Calculated properties

DD-PBE0 on HSE06 geometries predicts that a W_Si center in 4H-CSi (4H polytype, charge -1, spin 3/2, on the hexagonal site of Si, about C3v symmetry, nucleus: C with 4 Si at 1.88 to 1.91 Å, 4.74 Å from the atom with the most spin, mean of 3 alike) has a carbon-13 contact hyperfine coupling of 11.7 MHz, a dipolar ¹³C hyperfine coupling constant T (A∥ = a_iso + 2T) of 0.57 MHz and a ∫(ρ↑ − ρ↓) dV over the atom's Voronoi cell of 0.021 electrons.